CCSD(T)//ωB97X-D3(BJ) run on the gas-phase ion-pair formation e⁻ + Zn(SiH3)2 → Zn(SiH3)⁺ + SiH3⁻ + e⁻ (remark: not checked against measurements) finished: thermochemical threshold at 0 K = 8.35 eV
r²SCAN run on amorphous mixed oxide of indium, gallium and zinc in the atomic proportions 2:2:1, In atom (bonded to 6 O; 3.98 Å from the defect) at interstitial H (charge -1; as H on metal; nearest metals Zn at 1.6 Å, In at 2.0 Å, In at 3.3 Å, Ga at 3.4 Å and In at 3.6 Å) (remark: such values missed their lab check, which had only other elements; a learned potential made the glass; usually not the lowest form at this charge; includes a lasting rearrangement of the glass; the sign means little, as η is near 1) finished: C_Q(¹¹⁵In) = 149 MHz, EFG tensor asymmetry = 0.95